Simulation summary

Calculations on polar orthorhombic (Pca21) HfO2 with Nd on 6.25% of the cation sites and compensating vacancies on 1.56% of the O sites ((111) film at -2% biaxial strain, one quasi-random Hf30Nd2O63 cell, uniform polarization reversal through the tetragonal structure) with PBEsol (remark: not checked against measurements) yield a ferroelectric switching barrier of 60.7 meV per formula unit, an energy of the switched state relative to the initial state, with the dopant sites unchanged of 38.7 meV per formula unit and a Psp (half the switching charge along c) of 50.1 μC/cm2.

With PBEsol, we obtain for wurtzite-structure GaN containing 16.7 at.% magnesium and 16.7 at.% zirconium relative to total cations ((0001) film biaxially strained by +2%, one Ga32Mg8Zr8N48 SQS, P reversal in 48 f.u., lowest path found, path unconstrained) (remark: not checked against measurements) a ferroelectric switching barrier of 72.4 meV per formula unit.

With PBEsol, we obtain for wurtzite-structure GaN containing 16.7 at.% beryllium and 16.7 at.% titanium relative to total cations (zero stress, single Ga32Be8Ti8N48 SQS, homogeneous polarization switching via the nonpolar h-BN-like phase) (remark: not checked against measurements) a ferroelectric switching barrier of 290.8 meV per formula unit, an energy of the switched state relative to the initial state, with the dopant sites unchanged of 0.4 meV per formula unit and a Psp (half the switching charge along c) of 133.9 μC/cm2.

With r²SCAN+rVV10, we obtain for polar orthorhombic (Pca21) Hf0.25Zr0.75O2 with Mg on 6.25% of the cation sites and compensating vacancies on 3.12% of the O sites (stress-free, one quasi-random Zr23Hf7Mg2O62 cell, uniform polarization reversal with the polar and spacer layers swapping roles) (remark: not checked against measurements) a ferroelectric switching barrier of 46.0 meV per formula unit, an energy of the switched state relative to the initial state, with the dopant sites unchanged of 37.0 meV per formula unit and a Psp (half the switching charge along c) of 44.8 μC/cm2.

With r2SCAN, we obtain for Y-doped wurtzite AlN with Y on 25% of cation sites, filling adjacent (0001) planes one after another (mechanically free, Al36Y12N48 cell, lowest of the unconstrained pathways found for reversing the polarization of 48 formula units) (remark: not checked against measurements) a ferroelectric switching barrier of 36.7 meV per formula unit.

Calculations on polar Pca2₁ ZrO2 with cation-site fractions of 6.25% Mg and 6.25% W (zero external stress, single Zr28Mg2W2O64 SQS cell, concerted ferroelectric switching via tetragonal geometry) with HSE06 on r²SCAN+rVV10 geometries (remark: not checked against measurements) yield a ferroelectric switching barrier of 28.0 meV per formula unit.

Calculations on wurtzite-structure AlN containing 8.33 at.% magnesium and 8.33 at.% zirconium relative to total cations (film orientation (0001), biaxial strain -3%, one Al40Mg4Zr4N48 SQS, switching path: uniform, via layered hexagonal) with r²SCAN+rVV10 (remark: not checked against measurements) yield a ferroelectric switching barrier of 557.3 meV per formula unit, an energy of the switched state relative to the initial state, with the dopant sites unchanged of 6.7 meV per formula unit and a Psp (half the switching charge along c) of 140.4 μC/cm2.

With LDA, we obtain for wurtzite-structure GaN containing 4.17 at.% beryllium and 4.17 at.% tin relative to total cations (zero stress, single Ga44Be2Sn2N48 SQS, lowest-energy unconstrained switching path found, 48 f.u. reversed) (remark: not checked against measurements) a ferroelectric switching barrier of 116.1 meV per formula unit.